First-principles data

gaseous Ta(CF3)Cl4, name: tetrachloro(trifluoromethyl)tantalum by ωB97M-V//ωB97X-D3(BJ) -> Ta 5d weight in the excess-electron MO of the relaxed anion 71 %, Cl 3p weight in the excess-electron MO of the relaxed anion 21 %, share of the attached electron's orbital in the relaxed anion not accounted for by the isolated atoms' occupied shells 6 %, root-mean-square orbital radius r_rms of the excess electron (relaxed anion) 1.6 Å
amorphous In-Ga-Zn-O (In:Ga:Zn = 1:3:6), Zn atom (bonded to 4 O; 3.46 Å from the defect) at interstitial H (charge -1; as a hydroxyl; nearest metals Zn at 2.4 Å, Ga at 2.4 Å, Zn at 2.6 Å, Ga at 2.9 Å and Zn at 3.2 Å) by r2SCAN (remark: not checked against measurements; a learned potential made the glass; it may ionize in a larger cell; metals trap two of the electrons, and in HSE06 such forms are almost never as stable as charge +1; without the cell's charged background, about 0.2 eV higher per unit of positive charge; with the core hole its sign may differ) -> Zn 1s XPS binding energy shift (initial-state approximation) referenced to the mean of all Zn sites in the defect-free film -0.21 eV, initial-state ΔBE(Zn 1s) vs. the same atom without the defect -0.07 eV
NaCl-type MgO with 2 Be substituted for Mg per 16 formula units, one quasi-random cell, (111) film at -1% biaxial strain, space group P1, pseudocubic axes a ≤ b ≤ c, single domain at 0 K and fixed strain by r2SCAN+rVV10 with PBEsol's Born charges and ε∞ (remark: this method missed its lab check; r2SCAN+rVV10 misses the rise in permittivity seen in real (Be,Mg)O films) -> average static permittivity ⟨εs⟩ 9.53, static dielectric constant perpendicular to the film 9.30, static relative permittivity along the a axis 9.26, total (electronic + ionic) dielectric constant along b 9.32, static k value in the c direction 10.0
α-quartz GeO2, As incorporated on the Ge sublattice (AsGe) by r2SCAN with HSE06 band edges (remark: this method missed its lab check on levels) -> ZPL energy for hole capture by the -1 charge state 3.85 eV, E_rel (h⁺ capture at q = -1) 2.20 eV, mean energy of the phonons coupled to hole capture by a centre of charge -1 30 meV, lower-bound Huang-Rhys factor for capture of a hole by the defect with charge -1 74.1, ΔEb (classical, nonradiative hole capture, q = -1) 0.31 eV, emission linewidth at 300 K for hole capture by the -1 charge state 0.83 eV
a free-standing (112) film of 8 cation layers cut from tetragonal (P42/nmc) HfO2, indexed on a 3.6 × 3.6 × 5.2 Å cell, with 5 H2O taken up on each face per 36 Å² cell by r2SCAN+rVV10 (remark: not checked against measurements; the film left that phase as it relaxed, and what it became depends on the search; some molecules are loosely bound and turn easily; sensitive to the arrangement of H; the k-mesh can miss a band edge) -> ionisation energy (mean of both faces) 5.75 eV, depth of the conduction band minimum below the vacuum level, averaged over both faces 0.68 eV, calculated band-gap energy (counting any surface states) 5.08 eV
α-Si3N4, In incorporated on the Si sublattice (InSi), on the 6c site with 4 N neighbours at a mean 1.74 Å by HSE06 (remark: the carriers may be the host's own; a charge may not be stable; not checked against measurements) -> lower limit of the stable charge states -3 e
interstitial H near the a-Al2O3/a-In3GaZn2O8 interface, 0.5 Å into the amorphous In3GaZn2O8 from interface 1, bonded to 1 O at charge +1, bonded to 1 In + 1 Zn at charge -1 by HSE06 (remark: one site in one model; its depth differs with its charge; this method missed its lab check) -> effective correlation energy U for defect charge q = 0 -3.68 eV
Ag1 Cu4 Zr1 (F-43m), r2SCAN structure by r2SCAN+SOC -> vF (Fermi-surface average) 4.03 ×10⁵ m/s